Calculated properties

- diffusive transport of manganese along the Σ3[1-10](111) symmetric tilt GB in copper (fcc): DFT-r2SCAN (remark: this method missed its lab check) ΔE_sub of Mn relative to the most stable Mn state there 0.00 eV, E(Mn_Cu + V_Cu pair) − E(most stable Mn state there) 1.13 eV